First-principles data

crystal, symmetry, case, functional, remark, surface energy γ [J m⁻²]
(100)-oriented TbNi2B2C surface, I4/mmm, 7.0 Å thick film, GGA-PBEsol, -, 2.45
(100)-oriented ordered Ga0.6Al0.4P surface, C2, 17.2 Å thick film, r2SCAN+D3(BJ), doubtful: it includes the strain energy of another functional's geometry, 1.64